With PBEsol, we obtain for Sc₂ZnSb₄ [P4̄m2] an average DOS within approximately ±0.2 eV of the Fermi level of 0.337 states/eV per atom. With MACE-MPA-0 (machine-learned potential), we obtain for CsPtO₆I [P312] a polycrystalline shear modulus in the Voigt-Reuss-Hill approximation of 12.92 GPa, an E_VRH of 33.81 GPa, an elastic tensor component C11 of 96.64 GPa, an elastic tensor component C12 of 37.15 GPa, an elastic tensor component C13 of 7.93 GPa and an elastic tensor component C33 of 27.36 GPa. Calculations on HfZr₂Pd₄Ge₂Si₂ [Immm] with PBEsol yield a bulk modulus of 174 GPa. Calculations on Au₄Ag₄Cd [I4/mmm] with OFR2 yield an average DOS within approximately ±0.2 eV of the Fermi level of 0.279 states/eV per atom. Calculations on C₁₆H₁₀HgN₄O₂ [P1̄] (at a pressure of 1 GPa) with rVV10 yield a CBM effective mass of 0.86 mₑ. Calculations on CuTe (copper monotelluride) [P4₂/mnm] with PBEsol yield an average DOS within approximately ±0.2 eV of the Fermi level of 0.805 states/eV per atom. With rVV10, we obtain for Pd₂BiTe [P6̄m2] a formation energy of -0.30 eV per atom. With r²SCAN, we obtain for LuVN₂ [P6₃/mmc] (remark: doubtful: the gap is so narrow that the bands may be crossed or inverted) a calculated min. direct gap of 0.288 eV. With PBEsol, we obtain for RbAlP [C2/m] (remark: doubtful) a mean high-frequency relative permittivity of 8.026 and a mean long-wavelength refractive index of 2.833. With PBEsol+DMFT, we obtain for MnFe₂CoNi₂ [Pmmm] (lattice parameters set to MnFe₂PtNi₂ values) a maximum PM-phase persistent d-shell moment of 3.455 μ_B and a largest instantaneous d-shell magnetic moment of 3.633 μ_B. With HSE06, we obtain for PtCu₅Ti₄ [P3m1] a calculated energy gap of 0.00 eV. With HSE06+D3, we obtain for AlGaTe2 [Cm] (+1.5% biaxial strain in the (001) plane) a volume of 32.0 A^3/atom.